Simulation summary

r²SCAN on HSE06 geometries gives a substitutional Tc dopant (Tc_C) in C (#227) (charge 0, spin 1/2, about D2d symmetry, nucleus: C with 4 C at 1.52 to 1.55 Å, 3.92 Å from the atom with the most spin, mean of 4 alike) (remark: in a test radical the isotropic part was over 25% off the all-electron value) an isotropic ¹³C hyperfine coupling constant of 4.03 MHz and a dipolar part of the ¹³C hyperfine interaction, (A∥ − A_iso)/2 of 0.80 MHz.
PBEsol on HSE06 geometries gives a native Si interstitial (Si_i) in 4H-SiC (4H polytype, charge +1, spin 1/2, about C1 symmetry, nucleus: C with 5 Si at 1.86 to 2.04 Å, 2.0 Å from the atom with the most spin) (remark: this charge is never the stable one; probably depends on the cell's size; sensitive to the k-mesh; rough, as it's sensitive to the k-mesh) an isotropic ¹³C hyperfine coupling constant of 63.1 MHz and a dipolar part of the ¹³C hyperfine interaction, (A∥ − A_iso)/2 of -0.71 MHz.
HSE06 predicts that a C–F defect pair (C_Al–F_O) in alpha-Al2O3 (charge +1, spin 1/2, about C1 symmetry, nucleus: C with 3 O at 1.39 to 1.40 Å, part of the defect and with the most spin) has an isotropic ¹³C hyperfine coupling constant of 386 MHz, a dipolar part of the ¹³C hyperfine interaction, (A∥ − A_iso)/2 of 80.1 MHz, a Voronoi spin population of the atom of 0.676 electrons, a s contribution to the site's PAW-sphere spin magnetisation of 0.063 electrons and a l = 1 component of the spin population in the atom's PAW sphere of 0.398 electrons.
PBEsol on HSE06 geometries gives a C–Mg defect pair (C_B–Mg_B) in c-BN (charge -1, spin 1/2, about C1 symmetry, nucleus: C with 3 N at 1.40 to 1.48 Å, part of the defect and with the most spin) (remark: this charge is never the stable one) an isotropic ¹³C hyperfine coupling constant of 153 MHz, a dipolar part of the ¹³C hyperfine interaction, (A∥ − A_iso)/2 of 58.1 MHz and a Voronoi spin population of the atom of 0.451 electrons.